{"formula": "beta-trisilicon tetranitride", "case": "Vac_Si-Vac_N associate, charge 0, spin 1/2, on the N site with 3 Si at a mean 1.73 Å, about Cs symmetry, nucleus: N with 3 Si at 1.70 to 1.75 Å, 2.7 Å from the atom with the most spin, mean of 2 alike", "xc": "hybrid DFT (HSE06)", "¹⁴N Fermi contact hyperfine constant [MHz]": 6.53, "¹⁴N anisotropic hyperfine constant b (A∥ = a + 2b) [MHz]": 2.64, "¹⁴N nuclear quadrupole coupling constant [MHz]": -2.24, "nuclear quadrupole coupling asymmetry η": 0.02, "Voronoi atomic spin population ρ [electrons]": 0.045, "local s-channel spin population (PAW-sphere projection) [electrons]": 0.003}